HSE06@PBE predicts that a two-dimensional (2D) nanosheet of monoclinic Sn2GeSSe5 (Cm, No. 8) (layer count 2) (remark: doubtful) has an electron affinity of 5.3 eV. WC predicts that neutral W on the Al site (W_Al) (site 4 of 5) in trigonal WMoAl10 (P312, No. 149) (36 atoms per supercell) has a density of states within about 0.4 eV of the Fermi level of 0.288 states/eV per atom.